Computed values

We ran r²SCAN-D4/SMD//B3LYP-D4 with no outer waters and a literature proton hydration energy on the acid dissociation [Ru(C10H13N2O8)(H2O)] ⇌ [Ru(C10H12N2O8)(H2O)]⁻ + H⁺ in water (ligand, in any protonation state: ethylenediaminetetraacetate) (remark: the same calculation in ωB97M-V/SMD missed its lab check; the method's mean absolute error on like measurements is 4.0 log units) and found that its pK_a at 25 °C is 1.5.
We ran optB88-vdW//rev-vdW-DF2 on HCOOH* → HCOO* + H* on Mo(321) precovered with 5.4 I/nm² (slab area 1.11 × 10⁻¹⁴ cm² per cell) (remark: the same calculation in rev-vdW-DF2 missed its lab check on clean surfaces' barriers; any barrier to entering the layer is left out) and found that its Ea,app (from the gas-phase reactant) is -0.22 eV.
When an Ag atom occupying an Al lattice site in AlN (aluminum nitride) (overall spin moment 2 μB when the defect charge is 0, 1 μB when it is -1) is calculated with HSE06 + one-dimensional multiphonon theory (remark: from an extrapolated curve; other routes probably dominate; such values missed their lab check badly, and real capture can be far faster), the direct MPE hole capture cross section at 300 K (initial charge -1) is 1.2e-21 cm², the direct MPE hole capture cross section at 150 K (initial charge -1) is 1.3e-21 cm², the direct MPE hole capture cross section at 450 K (initial charge -1) is 1.9e-21 cm², the nonradiative hole capture coefficient at 300 K, direct multiphonon emission, for a centre initially in charge state -1 is 1.1e-14 cm³/s and the activation energy of the hole capture cross section near 300 K for charge state -1 is 0.02 eV.
When a Zn atom (bonded to 3 O; to 4 O without the defect; 1.70 Å from the defect) at an O vacancy (charge 0; the missing O was bonded to 3 Zn; nearest metals Zn at 1.5 Å, Zn at 1.7 Å, Zn at 1.7 Å, Zn at 2.9 Å and Zn at 3.2 Å) in amorphous In-Zn oxide (In:Zn = 1:2) is calculated with DFT (r2SCAN) (remark: such values missed their lab check; a learned potential made the glass), the ⁶⁷Zn C_Q is -21.2 MHz and the η (EFG) is 0.62.
We ran DFT (r2SCAN) on an In atom (bonded to 6 O; 3.96 Å from the defect) at interstitial H (charge +1; as a hydroxyl; nearest metals Ga at 2.4 Å, In at 2.7 Å, Ga at 3.0 Å, Zn at 3.1 Å and Ga at 3.4 Å) in amorphous phase of In-Ga-Zn-O with 1:4:1 cation stoichiometry (remark: such values missed their lab check, which had only other elements; a learned potential made the glass; the sign means little, as η is near 1) and found that its indium-115 quadrupolar coupling C_Q is 136 MHz and its η (EFG) is 0.90.
When Si-O cleavage in Si(C6H5)(OH)2-OSiH3, a model cluster for a low-k film or a monolayer of silane, by HF(aq) accompanied by H3O⁺ (microsolvated by 3 additional H2O, c(preassociated etchant) = 1 mol/L, associative path) is calculated with LC-ωPBE-D3(BJ)/SMD//B3LYP-D4 (remark: this method missed its lab check), the reactant-complex free energy at 25 °C, referenced to the free reactants is 16.7 kJ/mol, the ΔG‡(TS1) relative to separated reactants (Si–F formation + 2 H transfers, 25 °C) is 54.6 kJ/mol, the relative Gibbs energy of intermediate 1 (adduct, 25 °C, separated reactants = 0) is 26.6 kJ/mol, the ΔG(separated reactants → TS2) at 25 °C (H transfer) is 40.8 kJ/mol, the free energy of intermediate 2 (an adduct) with respect to the isolated reactants at 25 °C is 37.9 kJ/mol and the relative Gibbs energy of the third transition state (hydrogen transfer, 25 °C, separated reactants = 0) is 41.6 kJ/mol.
We ran HSE06 on r²SCAN geometries on an H that isn't a hydroxyl's at an O vacancy holding one H (charge 0; with one electron trapped on metals) in non-crystalline In-Zn oxide of metal composition In:Zn = 1:3 (remark: not checked against measurements; a learned potential made the glass; such forms are almost never the stable ones; most sites may ionize in a larger cell; some sites aren't minima in HSE06) and found that its A_iso(¹H) (avg. of 4 sites) is 68 MHz, its minimum isotropic ¹H HFCC across 4 sites is 6.0 MHz, its isotropic ¹H HFCC (max. of 4 sites) is 151 MHz and its 1σ spread in A_iso(¹H) across 4 sites is 71 MHz.
We ran DFT (r2SCAN) on an O atom (bonded to 3 In and 1 Ga; 3.80 Å from the defect) at interstitial H (charge +1; as a hydroxyl; nearest metals In at 2.7 Å, Zn at 2.7 Å, Zn at 2.8 Å, In at 2.8 Å and In at 2.9 Å) in amorphous phase of In-Ga-Zn-O with 4:1:1 cation stoichiometry (remark: such values missed their lab check; a learned potential made the glass) and found that its ¹⁷O C_Q is -2.96 MHz and its η (EFG) is 0.25.
We ran harmonic transition-state theory on RPBE//rev-vdW-DF2 on the reaction Al(CH3)3* → Al(CH3)2* + CH3* on Al/Ni-terminated NiAl(110) precovered with 3.0 (EtCp) per nm² (slab area 1.64 × 10⁻¹⁴ cm² per cell) (remark: the saddle has no imaginary mode on a rigid slab; the layer rearranges into a higher form than its reference, and a lower one may exist; any barrier to entering the layer is left out) and found that its common logarithm of the reaction probability per surface collision from the gas phase at 300 °C, layer blocking not included is -13.6.
We ran DFT (r2SCAN) on a free-standing 1.96 nm thick (0001) film of Ta2N (space group P-3m1) (12 atomic layers, both faces Ta-terminated and cut 1.26 Å above the next N layer) and found that its N(EF) is 0.404 states/(eV atom).
When the aqueous-phase ligand exchange between [Sn(H3SiO4)(OH)3(H2O)2] and H4SiO4 yielding [Sn(H3SiO4)2(OH)2(H2O)2] + H2O (ligand, in any protonation state: silicate) is calculated with r²SCAN-D4/SMD//B3LYP-D4 with no outer waters (remark: not checked against measurements, and ωB97M-V/SMD's mean absolute error on binding constants is 9.3 log units), the log_10 K (25 °C) is 3.1.
We ran PBEsol on r²SCAN geometries on Nb on Mo's site in amorphous MoN (mean over sites) (remark: not checked against measurements; a learned potential made the glass; sites were chosen for an easy hop of the host's atom) and found that its Em (hop into adjacent Mo vacancy) is 0.90 eV.
We ran hybrid DFT (HSE06) on a vacancy on the O sublattice in theta-aluminium oxide (on O bonded to 3 Al at 1.79 Å on average, magnetization 1 μB per cell at charge +1 and 0 μB per cell at charge 0, not the lowest-energy form at charge +1) (remark: one charge is never the lowest (negative U); such energies were too low in their lab check) and found that its vertical PL energy, conduction band electron captured by the defect at q = +1 is 2.29 eV, its vertical defect-to-conduction-band transition energy, initial charge 0 is 5.40 eV, its vertical emission energy for recombination of a valence band hole with the defect in charge state 0 is 1.18 eV and its vertical absorption energy for exciting a valence band electron to the defect at charge +1 is 4.29 eV.
When an H atom (neighbours Ga at 1.74 Å (which has 4 O), In at 1.91 Å (5 O); nearest O at 2.36 and 2.38 Å) at interstitial H (charge -1; as H on metal; nearest metals Ga at 1.7 Å, In at 1.9 Å, Ga at 2.9 Å, Ga at 3.0 Å and In at 3.5 Å) in non-crystalline In-Ga oxide of metal composition In:Ga = 1:1 is calculated with HSE06 on r²SCAN geometries (remark: such values missed their lab check, which had only other elements; a learned potential made the glass; usually not the lowest form at this charge), the ²H quadrupolar coupling constant (C_Q) is 0.044 MHz and the η (EFG) is 0.69.
When antisite Si on the C sublattice complexed with an Al atom occupying a Si lattice site in 4H-silicon carbide (on the quasi-cubic site of C and the quasi-cubic site of Si, net spin 1 μB at charge 0 and 0 μB at charge -1) is calculated with DD-r²SCAN (remark: the pair isn't bound at some charges; such values missed their lab check), the vertical PL energy, conduction band electron captured by the defect at q = 0 is 1.44 eV, the vertical defect-to-conduction-band transition energy, initial charge -1 is 2.32 eV, the vertical emission energy for recombination of a valence band hole with the defect in charge state -1 is 1.18 eV and the vertical absorption energy for exciting a valence band electron to the defect at charge 0 is 2.06 eV.
We ran DD-r²SCAN on the H interstitial complexed with a N atom occupying an O lattice site in ZnO (zinc(II) oxide) (net magnetization 1 μB (q = +1), 0 μB (q = 0), metastable geometry for q = 0) (remark: the carrier changes its orbital on the way; one vibration describes it poorly; from an extrapolated curve; such barriers missed their lab check, and real ones can be far lower) and found that its classical thermal barrier for hole capture from the 1D configuration-coordinate model, starting charge state 0 is 0.02 eV.
When Mo-site Au in amorphous Mo2C (site-averaged) is calculated with DFT (r2SCAN) (remark: not checked against measurements; a learned potential made the glass), the ΔE_sub, reference: bulk Au, bulk Mo is 1.30 eV.
We ran TASK on r²SCAN geometries on Sb-site-doped InSb (F-43m) with 2.3×10²⁰ Se atoms per cm³ (1.56% of that sublattice) (non-SOC calculation, ordered array of charge-neutral dopants, undoped r2SCAN+rVV10 cell parameters) (remark: not checked against measurements) and found that its VBM shift upon doping, with host-core alignment is -0.034 eV, its Bloch spectral weight of the VB edge is 98 %, its fraction of the valence band edge state on selenium is 0.4 %, its change in CBM energy due to doping, with the host atom cores as reference is -0.100 eV, its spectral weight PKm(k) of the conduction band edge state is 94 % and its fraction of the conduction band edge state on selenium is 1.2 %.
We ran DFT (r2SCAN) on a Na atom occupying an In lattice site in bixbyite indium sesquioxide (charge -2, S6 symmetry, atom: the defect's Na, with 6 O as neighbours) and found that its Einstein frequency along the stiffest axis (all other atoms fixed) is 265 cm-1, its second-highest vibrational wavenumber from the single-atom partial Hessian (all other atoms frozen) is 264 cm-1 and its lowest principal Einstein frequency of the atom with the rest of the lattice held fixed is 192 cm-1.
When an O atom (bonded to 1 In and 3 Zn; 2.95 Å from the defect) at an O vacancy holding one H (charge -1; as H on metal; the missing O was bonded to 1 In, 1 Ga and 2 Zn; nearest metals Ga at 1.5 Å, Zn at 1.9 Å, In at 2.0 Å, Zn at 2.7 Å and Zn at 2.8 Å) in amorphous In-Ga-Zn oxide (In:Ga:Zn = 5:1:6) is calculated with DFT (r2SCAN) (remark: not checked against measurements; a learned potential made the glass; it may ionize in a larger cell; metals trap two of the electrons, and in HSE06 such forms are almost never as stable as charge +1; without the cell's charged background, about 0.2 eV higher per unit of positive charge; with the core hole its sign may differ), the initial-state O 1s core-level shift (CLS) from the mean O binding energy in the defect-free film is -0.02 eV and the change in the atom's initial-state O 1s binding energy on introducing the defect is -0.01 eV.
When an In atom (bonded to 5 O; to 6 O without the defect; 2.69 Å from the defect) at an O vacancy (charge +2; the missing O was bonded to 4 In; nearest metals In at 2.4 Å, In at 2.5 Å, In at 2.5 Å, In at 2.7 Å and Zn at 3.5 Å) in non-crystalline In-Zn oxide of metal composition In:Zn = 2:1 is calculated with LAK on r²SCAN geometries (remark: such values missed their lab check, which had only other elements; a learned potential made the glass), the indium-115 quadrupolar coupling C_Q is 211 MHz.
We ran HISS on a regular O atom near the interface of SiO2 on Si0.75Ge0.25(001) strained to Si (0.5 Å into the amorphous SiO2 from interface 1, total charge +1, reaction: H in a bond of the channel → H on the interface's O) (remark: one path at one site in one model; not checked against measurements) and found that its ETS − EFS is 1.48 eV.
When the reaction 1/2 O2(g) → O(surface) on Ge(111), with one Cl on each top Ge atom, after adsorbing 21.7 O per nm² (1.25 nm² cell) is calculated with RPBE//r²SCAN+rVV10 (remark: r2SCAN+rVV10 missed its lab check on metals; a rebuilt layer, which a real surface needn't reach), the mean ΔE_rxn from zero up to this coverage is -2.05 eV and the average reaction energy from 14.4 per nm² to this coverage is -2.28 eV.
When the reactant complex of the gas-phase abstraction Sc(N(CH3)2)3 + OH → Sc(CH3NCH2)(N(CH3)2)2 + H2O (doublet) is calculated with r²SCAN-D4//ωB97X-D3(BJ) (remark: not checked against measurements), the H_rel (298 K, separated reactants as zero) is -334.1 kJ/mol.
When the reaction Ga(C2H5)* + 2 F* → Ga vacancy + GaF2(C2H5)(g) at a top Ga atom (originally bonded to 5 F) on amorphous GaF3 (periodic surface cell, 1.39 nm² in area) is calculated with HSE06-D3(BJ)//r²SCAN+rVV10 (remark: not checked against measurements; one site of one small amorphous model), the desorption energy of the volatile etch product is 3.05 eV.
We ran r²SCAN+rVV10 on perovskite SrHfO3 with 1 In for Hf and 1 Nb for Hf in 8 formula units (lowest arrangement found, stress-free, space group P-1) (remark: not checked against measurements) and found that its mean bond distance around In is 2.140 Å, its minimum In bond distance d_min is 2.114 Å, its CN_eff(In) is 5.9, its maximum In displacement from the ideal position is 0.00 Å and its maximum O displacement from the ideal position is 0.43 Å.
When an O atom (bonded to 2 In and 2 Ga; 3.35 Å from the defect) at interstitial H (charge -1; as a hydroxyl; nearest metals Ga at 2.6 Å, Ga at 2.6 Å, Ga at 2.8 Å, Ga at 2.8 Å and In at 3.0 Å) in non-crystalline In-Ga oxide of metal composition In:Ga = 1:5 is calculated with DFT (r2SCAN) (remark: such values missed their lab check; a learned potential made the glass; the structure isn't a minimum in HSE06; metals trap two of the electrons, and in HSE06 such forms are almost never as stable as charge +1; includes a lasting rearrangement of the glass), the ¹⁷O C_Q is 2.30 MHz and the η (EFG) is 0.42.
We ran r²SCAN+rVV10 on a gain peak (mostly the Si-H stretch of SiH2 bonded to C and Si) in the infrared difference spectrum (after less before, reacting groups only, field normal to the surface, 20 cm-1 line width) of the step SiH3CH3(g) → SiH2CH3* + H* (at the two atoms of one dimer (bare Si and bare Si)) on Si0.5Ge0.5(001)-2×1 (clean) (computational cell 2.5 nm² in area) (remark: not checked against measurements; the product may have lower forms) and found that its integrated absorption intensity A gained per cell, as for one IR line of equal height is 18 km/mol.
When the band of the rock of CH3 bonded to N (the 3rd highest in wavenumber of 4 such; one mode per cell) at the reacting site after the step SiMe3(NMe2) → SiMe3* + NMe2* on clean (111) surface of gold (computational cell 1.2 nm² in area) is calculated with rev-vdW-DF2 (remark: not checked against measurements; the real surface's full reconstruction is left out; the product may have lower forms), the surface-normal component of the infrared intensity per cell is 0.0 km/mol.
We ran ωB97X-D3(BJ) on the gas-phase IrCl3 + CH3CH2I → Ir(C2H5)Cl3I oxidative addition transition state (reaction path with spin multiplicity 3) and found that its r(C–I) for the bond being broken is 2.57 Å, its Mayer bond index of the breaking C···I bond is 0.46, its Ir-C distance (forming bond) is 2.11 Å, its Mayer bond order of the forming Ir-C bond is 0.63, its Ir-I distance (forming bond) is 2.65 Å and its Mayer bond order of the forming Ir-I bond is 0.65.
We ran r²SCAN molecular dynamics on one impact of a neutral 15 eV Ar atom on Cl-dosed clean Cu(111), 9.1 Cl atoms/nm² (normal incidence, b(Cl) = 0.84 Å and b(Cu) = 0.17 Å, with Cl 1.6 Å above and Cu 0.4 Å below the top, Ts = 0 K, taken at maximum projectile force) (remark: one trajectory, not a mean) and found that its force acting on the projectile is 16.2 eV/Å, its distance r from the incident particle to the nearest Cl atom is 1.86 Å and its depth of the projectile relative to the highest host atom (positive below, negative above) is -2.86 Å.
When gaseous VEt4 (name: tetraethylvanadium) is calculated with binary-encounter-Bethe (BEB) theory on Hartree-Fock orbitals with an ωB97M-V threshold (remark: not checked against measurements), the Maxwellian-averaged ionization rate coefficient at an electron temperature of 2 eV is 7.1e-16 m³/s, the Maxwellian-averaged ionization rate coefficient at an electron temperature of 3 eV is 5.2e-15 m³/s, the Maxwellian-averaged ionization rate coefficient at an electron temperature of 5 eV is 3.3e-14 m³/s and the Maxwellian-averaged ionization rate coefficient at an electron temperature of 10 eV is 1.8e-13 m³/s.